First-principles data

[the study of a defect (r2SCAN, against HSE06's band edges)] orthorhombic YAgS2 in #62, P_{S}: defect's formation energy in mid-gap, under the growth that favours it = 1.23 eV
[the study of a defect (r2SCAN+rVV10, against HSE06's band edges, with one trapped carrier's self-interaction removed)] orthorhombic ordered BeTe0.5Se0.5 in #33, Sb_{Te}: defect's formation energy in mid-gap, under the growth that favours it = 0.42 eV
[the study of a defect (r2SCAN, against HSE06's band edges)] orthorhombic NaLi2AlS3 in #62, P_{S}: defect's formation energy in mid-gap, under the growth that favours it = 0.98 eV
[the study of a defect (r2SCAN, against HSE06's band edges)] monoclinic Y2MgSiO6 in #14, Cu_{i}: defect's formation energy in mid-gap, under the growth that favours it = 5.75 eV, mid-gap cost of interstitial Cu from its element = 5.75 eV
[the study of a defect (r2SCAN, against HSE06's band edges)] rhombohedral InAlO3 in #148, H_{i}: defect's formation energy in mid-gap, under the growth that favours it = 0.30 eV
[the study of a defect (r2SCAN, against HSE06's band edges, with one trapped carrier's self-interaction removed)] karrooite (MgTi2O5), V_{O}: defect's formation energy in mid-gap, under the growth that favours it = -1.26 eV
[the study of a defect (r2SCAN, against HSE06's band edges)] tetragonal LiBa2Sr2AgSc2HfO8Te2 in #119, N_{O}: defect's formation energy in mid-gap, under the growth that favours it = 2.23 eV
[the study of a defect (r2SCAN+rVV10, against HSE06's band edges, with one trapped carrier's self-interaction removed)] monoclinic MgZnBeTe3 in #9, Li_{Be}: defect's formation energy in mid-gap, under the growth that favours it = -0.21 eV
[the study of a defect (r2SCAN+rVV10, against HSE06's band edges, with one trapped carrier's self-interaction removed)] orthorhombic CdAl4As2S4 in #21, Be_{Al}: defect's formation energy in mid-gap, under the growth that favours it = 1.01 eV
[the study of a defect (r2SCAN, against HSE06's band edges)] Cs2CuBi in Cmcm, interstitial H: defect's formation energy in mid-gap, under the growth that favours it = 1.02 eV
[the study of a defect (r2SCAN, against HSE06's band edges, with one trapped carrier's self-interaction removed)] orthorhombic MgNb2O4 in #58, H_{i}: defect's formation energy in mid-gap, under the growth that favours it = 2.61 eV
[the study of a defect (r2SCAN, against HSE06's band edges)] cubic CaY2O4 in #227, H_{i}: defect's formation energy in mid-gap, under the growth that favours it = 1.14 eV
[the study of a defect (r2SCAN+rVV10, against HSE06's band edges)] orthorhombic Se2S6 in #70, As_{Se}: defect's formation energy in mid-gap, under the growth that favours it = 1.09 eV
[the study of a defect (r2SCAN, against HSE06's band edges)] triclinic Bi14WO24 in #1, Cl_{i}: defect's formation energy in mid-gap, under the growth that favours it = 0.67 eV, mid-gap cost of interstitial Cl from its element = -1.08 eV
[the study of a defect (r2SCAN+rVV10, against HSE06's band edges, with one trapped carrier's self-interaction removed)] orthorhombic SiSF2 in #38, B_{Si}: defect's formation energy in mid-gap, under the growth that favours it = 0.80 eV
[the study of a defect (r2SCAN+rVV10, against HSE06's band edges)] half-Heusler TiPtGe, H_{i}: defect's formation energy in mid-gap, under the growth that favours it = 1.91 eV
[the study of a defect (r2SCAN, against HSE06's band edges)] tetragonal SnGe2O6 in #136, F_{i}: defect's formation energy in mid-gap, under the growth that favours it = 3.94 eV, mid-gap cost of interstitial F from its element = 1.52 eV
[the study of a defect (r2SCAN, against HSE06's band edges)] orthorhombic GaHf2TaO8 in #44, H_{i}: defect's formation energy in mid-gap, under the growth that favours it = 0.20 eV
[the study of a defect (r2SCAN, against HSE06's band edges)] GaAl4As3P2 in Cmc21, Ge on As's site: defect's formation energy in mid-gap, under the growth that favours it = 0.52 eV
[the study of a defect (r2SCAN, against HSE06's band edges)] cubic Ca3Al2Ge3O12 in #230, Au_{i}: defect's formation energy in mid-gap, under the growth that favours it = 6.80 eV, mid-gap cost of interstitial Au from its element = 6.80 eV
[the study of a defect (r2SCAN, against HSE06's band edges)] tetragonal Li4Zn3S5 in #115, P_{S}: defect's formation energy in mid-gap, under the growth that favours it = 0.56 eV, peak energy of the acceptor's emission = 2.24 eV
[the study of a defect (r2SCAN, against HSE06's band edges)] tetragonal Be3CdPo4 in #121, H_{i}: defect's formation energy in mid-gap, under the growth that favours it = 1.29 eV
[the study of a defect (r2SCAN, against HSE06's band edges)] CaIrO3-type MgSiO3, N_{O}: defect's formation energy in mid-gap, under the growth that favours it = 1.43 eV
[the study of a defect (r2SCAN, against HSE06's band edges)] rhombohedral ordered Mg0.5Zn0.5Te0.5Se0.5 in #160, H_{i}: defect's formation energy in mid-gap, under the growth that favours it = 1.50 eV